First-principles data

| Crystal | System | Method | Remark | H–Cl distance between the reacting atoms in the transition state [Å] | Hf–O distance between the reacting atoms in the transition state [Å] | Reacting O-H distance at the transition state, shortest of 3 [Å] | Transition-state O···H separation, maximum of 3 reacting pairs [Å] | Hf–Cl distance between the reacting atoms in the transition state [Å] |
|---|---|---|---|---|---|---|---|---|
| amorphous SiO2 with 4.1 OH per nm² | reaction O-H* + HfCl4 → O-HfCl3* + HCl at a full inhibitor layer of trimethoxy(phenyl)silane (bound by SiPh(OMe)3 + H* → SiC8H11O2* + CH4O; 2.1 per nm²), 1.45 nm² cell | r2SCAN+rVV10 | one patch of a glass that a learned potential made; the slab has a lower form | 1.42 | 2.03 | 1.01 | 1.53 | 2.71 |